monoclinic Ba2O9SrTi3 in Pm | WC (remark: doubtful) | hole mass (harmonic mean over directions) 1.183 m_e
orthorhombic Be3CuO4 in Amm2 | PBE+U | largest spin moment on one atom 0.727 μB
monoclinic GeIn2O7Si in Cm, biaxially strained by -2% in the (010) plane | HSE06@PBE | calculated band gap 4.3 eV
monoclinic CrSSeZn in Cm | LDA (remark: not the ground state) | net moment 0.0 μB/atom